First-principles data

With rMS-RPBEl, we obtain for a neutral vacancy on the In sublattice in Zr6InAl (space group Pm-3) (32-atom cell, chemical potentials of the pure elements) (remark: doubtful: it includes the strain energy of another functional's geometry) an energy of formation of 3.7 eV. With PET-OMat-S (machine-learned potential), we obtain for a neutral Ga vacancy (next to 3 P and 1 Sb) in Ga8P6AsSb (space group Amm2) (32-atom cell, from the pure elements) an energy of formation of 2.7 eV. With vdW-DF-cx, we obtain for a neutral vacancy on the F sublattice (next to 1 Ga) in Ag2CrGaF8 (space group Cmmm) (24-atom cell, chemical potentials of the pure elements) (remark: doubtful: it includes the strain energy of another functional's geometry) an energy of formation of 4.6 eV. With r²SCAN, we obtain for neutral interstitial Sr in SrCaSn (space group P31m) (27-atom cell, chemical potentials of the pure elements) (remark: doubtful) an energy of formation of 3.1 eV. With r2SCAN+D3(BJ)-ATM, we obtain for a neutral vacancy on the As sublattice (site 5 of 6) in GaAlAs2 (space group P3m1) (48-atom cell, chemical potentials of the pure elements) (remark: doubtful: it includes the strain energy of another functional's geometry) an energy of formation of 4.5 eV. Calculations on a neutral As interstitial in CrAsSe (space group Pca21) (24-atom cell, from the pure elements) with SevenNet-l3i5 (machine-learned potential) yield an energy of formation of 1.4 eV. With OFR2, we obtain for a neutral vacancy on the F sublattice (site 2 of 2) in Nb2F5 (space group Im-3m) (Nb-rich environment, 42 atoms per supercell) (remark: doubtful: it includes the strain energy of another functional's geometry) an energy of formation of 1.9 eV. With MS0, we obtain for a neutral Al-on-Hf antisite in HfNi4Al3 (space group P4/mmm) (32-atom cell, chemical potentials of the pure elements) (remark: doubtful: it includes the strain energy of another functional's geometry) an energy of formation of -0.1 eV. Calculations on neutral interstitial Y in Y2ZrO5 (space group C2/c) (32-atom cell, chemical potentials of the pure elements) with r²SCAN yield an energy of formation of 3.7 eV. With vdW-DF3-opt2, we obtain for a neutral vacancy on the S sublattice (site 3 of 7) in Mg2Zn5S7 (space group R3m) (42-atom cell, chemical potentials of the pure elements) (remark: doubtful: it includes the strain energy of another functional's geometry) an energy of formation of 4.0 eV. Calculations on a neutral Hf-on-Rh antisite in Hf3Rh2CuGaAl2 (space group Cm) (27-atom cell, chemical potentials of the pure elements) with HSE (remark: doubtful: it includes the strain energy of another functional's geometry) yield an energy of formation of 4.8 eV. With PET-OMat-S (machine-learned potential), we obtain for a neutral Ga vacancy (site 1 of 6) in Ga6P3As2Sb (space group Cm) (36-atom cell, from the pure elements) an energy of formation of 3.2 eV. Calculations on a neutral vacancy on the Ga sublattice (site 1 of 3) in In5Ga3Se8 (space group Pm) (32-atom cell, chemical potentials of the pure elements) with rVV10 yield an energy of formation of 2.2 eV. With r²SCAN, we obtain for a neutral Na vacancy in K2NaInBr4 (space group P2/m) (32-atom cell, from the pure elements) an energy of formation of 3.3 eV. With r²SCAN, we obtain for a neutral Sc-on-Ga antisite in Sc5In4Ga (space group P4/mmm) (40-atom cell, chemical potentials of the pure elements) an energy of formation of 1.6 eV. Calculations on a neutral vacancy on the Ba sublattice (next to 2 N and 1 P) in Ba6PN2 (space group P-1) (36-atom cell, chemical potentials of the pure elements) with HSE (remark: doubtful: it includes the strain energy of another functional's geometry) yield an energy of formation of 1.1 eV. With PBEsol+D3(BJ), we obtain for a neutral Ga vacancy (site 1 of 3) in In3Ga3Al2Sb8 (space group Cm) (48-atom cell, from the pure elements) (remark: doubtful: it includes the strain energy of another functional's geometry) an energy of formation of 1.9 eV. With vdW-DF-C09, we obtain for a neutral vacancy on the Sn sublattice in La2Y2Sn2O (space group I4/mmm) (35-atom cell, chemical potentials of the pure elements) (remark: doubtful: it includes the strain energy of another functional's geometry) an energy of formation of 3.8 eV. Calculations on a neutral B vacancy in Ga4BAs4Sb (space group R3m) (40-atom cell, from the pure elements) with GGA-PBEsol yield an energy of formation of -0.3 eV. With PET-MAD-S 1.6 (machine-learned potential), we obtain for a neutral vacancy on the Sb sublattice (site 3 of 4) in SnGeSb4Te8 (space group Pm) (28-atom cell, chemical potentials of the pure elements) (remark: doubtful: it includes the strain energy of another functional's geometry) an energy of formation of 0.7 eV. Calculations on a neutral Rb vacancy in Rb2CuF5 (space group P4/mmm) (32-atom cell, from the pure elements) with r²SCAN yield an energy of formation of 6.8 eV. With r²SCAN, we obtain for a neutral vacancy on the B sublattice in Ca3BPO3 (space group P6_3/mmc) (48-atom cell, chemical potentials of the pure elements) an energy of formation of 9.9 eV. Calculations on a neutral Sb vacancy in La4SnSb2 (space group I-42d) (28-atom cell, from the pure elements) with HSE (remark: doubtful: it includes the strain energy of another functional's geometry) yield an energy of formation of 4.1 eV. With HSE, we obtain for a neutral vacancy on the Sn sublattice in Sn4S5 (space group I4/m) (S-rich environment, 36 atoms per supercell) (remark: doubtful: it includes the strain energy of another functional's geometry) an energy of formation of -0.3 eV. Calculations on a neutral vacancy on the N sublattice (next to 3 Ta and 3 W) in TaW2CN2 (space group P3m1) (24-atom cell, chemical potentials of the pure elements) with r²SCAN yield an energy of formation of 2.8 eV. Calculations on a neutral Mg-on-Ca antisite (site 2 of 2) in Ca4MgSe5 (space group R-3m) (30-atom cell, chemical potentials of the pure elements) with r²SCAN yield an energy of formation of 1.9 eV. Calculations on a neutral vacancy on the Si sublattice (next to 5 Si, 4 Ti and 1 W) in Ti3WSi8 (space group C222) (24-atom cell, chemical potentials of the pure elements) with PET-MAD-S 1.6 (machine-learned potential) yield an energy of formation of 1.7 eV. Calculations on a neutral Pt-on-Ga antisite (4-fold site) in La2Pt4Ga3Al (space group P-4m2) (30-atom cell, chemical potentials of the pure elements) with r²SCAN yield an energy of formation of 0.5 eV. With r2SCAN+rVV10, we obtain for the neutral H interstitial in Rb2MnF5 (space group P4/mmm) (32-atom cell, chemical potentials of the pure elements) an energy of formation of 0.6 eV. With BEEF-vdW, we obtain for neutral interstitial Ge in SrAg2GaGe (space group I4mm) (25-atom cell, chemical potentials of the pure elements) (remark: doubtful: it includes the strain energy of another functional's geometry) an energy of formation of 2.1 eV. Calculations on a neutral Ti-on-Ru antisite (next to 2 Al and 6 Ti) in Ti2Ru3RhAl2 (space group Pmm2) (32-atom cell, from the pure elements) with GGA-PBEsol yield an energy of formation of 1.6 eV. Calculations on a neutral vacancy on the Nb sublattice (site 2 of 5) in TaNb14Mo (space group P4/mmm) (32-atom cell, chemical potentials of the pure elements) with HSE (remark: doubtful: it includes the strain energy of another functional's geometry) yield an energy of formation of 2.6 eV.